Within BEEF-vdW, trigonal IrCu₂ in P3̄m1, no. 164 is found to have a lowest optical phonon at the zone centre (negative if imaginary) of 84.00 cm⁻¹.

monoclinic KLaTi₂O₆ in C2/m, no. 12 was studied in r²SCAN, where its shortest distance from Ti to its first shell of neighbours equals 1.743 Å and its longest distance from Ti to its first shell of neighbours equals 1.966 Å.